CoCuAl2 (P4/mmm), -1.5% uniaxial strain along [100] / SevenNet-0 (machine-learned potential) / volume 13 Å³ per atom
Sr2HfMnO6 (P4/mmm) / DFT-PBE (remark: not the ground state) / volume 13 Å³ per atom
tetragonal Cu1 O2 Sn1 (No. 99) / vdW-DF-cx (remark: doubtful: it includes the strain energy of another functional's geometry) / formation energy -0.9 eV per atom
monoclinic Hf1 S2 Se2 Ta1 (No. 6) / PBE+D3(BJ) / density of states within about 0.2 eV of the Fermi level 0.341 states/eV per atom